Simulation summary

Q: What does transition-state theory on optB88-vdW//r2SCAN+rVV10 give for trichloro(cyclopentadienyl)hafnium adsorbed on a full inhibitor layer of (dimethylamino)trimethylsilane (bound by SiMe3(NMe2) + H* → SiC3H9* + C2H7N; 2.5 per nm²), less one molecule per cell, on amorphous HfO2 with 6.7 OH/nm² (1.19 nm² cell) (remark: not checked against measurements; one patch of a glass that a learned potential made; with estimated vibrations)?
A: The Arrhenius activation energy of molecular desorption (250 °C) is 1.36 eV, the log10 of the rate constant of molecular desorption in s⁻¹ (150 °C) is 3.8, the log10 of the rate constant of molecular desorption in s⁻¹ (250 °C) is 6.9 and the log10 of the rate constant of molecular desorption in s⁻¹ (350 °C) is 9.0.

Task: estimate the transition-state theory on optB88-vdW//r2SCAN+rVV10 result for MoCl5 adsorbed on a full inhibitor layer of 1,3-dimethylimidazol-2-ylidene (bound by IMe → C5H7N2* + ½ H2; 3.4 per nm²) on bare W(110) (1.48 nm² cell) (remark: not checked against measurements; with estimated vibrations).
Answer: Arrhenius activation energy of molecular desorption (400 °C) 2.69 eV, log10 of the rate constant of molecular desorption in s⁻¹ (250 °C) -7.3, log10 of the rate constant of molecular desorption in s⁻¹ (400 °C) -1.5 and log10 of the rate constant of molecular desorption in s⁻¹ (550 °C) 2.2

Task: estimate the transition-state theory on optB88-vdW//r2SCAN+rVV10 result for RuO4 adsorbed on (101) face of α-cristobalite (SiO2) bearing 4.9 NH2 groups per square nanometer (1.63 nm² cell) (remark: not checked against measurements; the slab has a lower form; the surface is metastable, as it has a lower form).
Answer: Arrhenius activation energy of molecular desorption (250 °C) 0.39 eV, log10 of the rate constant of molecular desorption in s⁻¹ (150 °C) 11.0, log10 of the rate constant of molecular desorption in s⁻¹ (250 °C) 11.9, log10 of the rate constant of molecular desorption in s⁻¹ (350 °C) 12.5 and log10 of the rate constant of molecular desorption in s⁻¹ (450 °C) 12.9

Task: estimate the transition-state theory on HSE06-D3(BJ)//r2SCAN+rVV10 result for bis(ethylcyclopentadienyl)ruthenium adsorbed on a full inhibitor layer of bis(dimethylamino)dimethylsilane (bound by SiMe2(NMe2)2 + H* → SiC4H12N* + C2H7N; 2.0 per nm²), less one molecule per cell, on amorphous TiO2 with 4.1 OH per nm² (1.46 nm² cell) (remark: not checked against measurements; one patch of a glass that a learned potential made; with estimated vibrations).
Answer: Arrhenius activation energy of molecular desorption (250 °C) 1.05 eV, log10 of the rate constant of molecular desorption in s⁻¹ (150 °C) 5.7, log10 of the rate constant of molecular desorption in s⁻¹ (250 °C) 8.1 and log10 of the rate constant of molecular desorption in s⁻¹ (350 °C) 9.7

Task: estimate the transition-state theory on r2SCAN+rVV10 result for acetic acid adsorbed on a-Si3N4 with 4.3 NH2/nm² and 4.3 NH/nm² (1.16 nm² cell) (remark: not checked against measurements; one patch of a glass that a learned potential made; the slab has a lower form).
Answer: Arrhenius activation energy of molecular desorption (250 °C) 0.95 eV, log10 of the prefactor of molecular desorption in s⁻¹ (250 °C) 18.2, log10 of the rate constant of molecular desorption in s⁻¹ (150 °C) 6.9, log10 of the rate constant of molecular desorption in s⁻¹ (250 °C) 9.0, log10 of the rate constant of molecular desorption in s⁻¹ (350 °C) 10.5 and log10 of the rate constant of molecular desorption in s⁻¹ (450 °C) 11.5

Q: What does transition-state theory on rev-vdW-DF2//r2SCAN+rVV10 give for (benzene)(1,3-cyclohexadiene)ruthenium adsorbed on a full inhibitor layer of (dimethylamino)trimethylsilane (bound by SiMe3(NMe2) → SiC5H14N* + ½ H2; 1.9 per nm²), less one molecule per cell, on clean ruthenium (0001) surface (1.57 nm² cell) (remark: not checked against measurements; with estimated vibrations)?
A: The Arrhenius activation energy of molecular desorption (250 °C) is 1.73 eV, the log10 of the rate constant of molecular desorption in s⁻¹ (150 °C) is -2.5, the log10 of the rate constant of molecular desorption in s⁻¹ (250 °C) is 1.5 and the log10 of the rate constant of molecular desorption in s⁻¹ (350 °C) is 4.1.

Task: estimate the transition-state theory on HSE06-D3(BJ)//r2SCAN+rVV10 result for pentanenitrile adsorbed on amorphous Al2O3 with 7.2 OH per nm² (1.11 nm² cell) (remark: not checked against measurements; one patch of a glass that a learned potential made; the slab has a lower form).
Answer: Arrhenius activation energy of molecular desorption (250 °C) 1.06 eV, log10 of the rate constant of molecular desorption in s⁻¹ (150 °C) 5.1, log10 of the rate constant of molecular desorption in s⁻¹ (250 °C) 7.5, log10 of the rate constant of molecular desorption in s⁻¹ (350 °C) 9.1 and log10 of the rate constant of molecular desorption in s⁻¹ (450 °C) 10.3

Task: estimate the transition-state theory on optB88-vdW//r2SCAN+rVV10 result for bis(cyclopentadienyl)ruthenium adsorbed on a full inhibitor layer of aniline (bound by aniline → C6H6N* + ½ H2; 5.4 per nm²) on clean copper (111) surface (1.48 nm² cell) (remark: not checked against measurements; with estimated vibrations).
Answer: Arrhenius activation energy of molecular desorption (250 °C) 0.46 eV, log10 of the rate constant of molecular desorption in s⁻¹ (150 °C) 10.8, log10 of the rate constant of molecular desorption in s⁻¹ (250 °C) 11.9 and log10 of the rate constant of molecular desorption in s⁻¹ (350 °C) 12.6

Task: estimate the transition-state theory on HSE06-D3(BJ)//r2SCAN+rVV10 result for MoO2Cl2 adsorbed on hydroxylated monoclinic ZrO2(-111), with 4.5 bridging OH per nm² (1.33 nm² cell) (remark: not checked against measurements; includes a rearrangement of the surface).
Answer: Arrhenius activation energy of molecular desorption (250 °C) 2.79 eV, log10 of the rate constant of molecular desorption in s⁻¹ (150 °C) -15.3, log10 of the rate constant of molecular desorption in s⁻¹ (250 °C) -8.9, log10 of the rate constant of molecular desorption in s⁻¹ (350 °C) -4.6 and log10 of the rate constant of molecular desorption in s⁻¹ (450 °C) -1.5

Task: estimate the transition-state theory on HSE06-D3(BJ)//r2SCAN+rVV10 result for HfCl4 adsorbed on OH-terminated 4H-SiC(0001) (one OH per surface Si atom) (0.98 nm² cell) (remark: not checked against measurements; on the hexagonally stacked one of this polytype's two terraces).
Answer: Arrhenius activation energy of molecular desorption (250 °C) 1.22 eV, log10 of the rate constant of molecular desorption in s⁻¹ (150 °C) 3.5, log10 of the rate constant of molecular desorption in s⁻¹ (250 °C) 6.3, log10 of the rate constant of molecular desorption in s⁻¹ (350 °C) 8.2 and log10 of the rate constant of molecular desorption in s⁻¹ (450 °C) 9.5

Task: estimate the transition-state theory on optB88-vdW//r2SCAN+rVV10 result for MoO2Cl2 adsorbed on a full inhibitor layer of ethanol (bound by EtOH → C2H5O* + ½ H2; 5.9 per nm²) on clean molybdenum (110) surface (1.54 nm² cell) (remark: not checked against measurements; it binds more strongly between the inhibitors; the adsorbed precursor is ionized, so this holds only at about one per cell; with estimated vibrations).
Answer: Arrhenius activation energy of molecular desorption (400 °C) 1.09 eV, log10 of the rate constant of molecular desorption in s⁻¹ (250 °C) 5.9, log10 of the rate constant of molecular desorption in s⁻¹ (400 °C) 8.3 and log10 of the rate constant of molecular desorption in s⁻¹ (550 °C) 9.7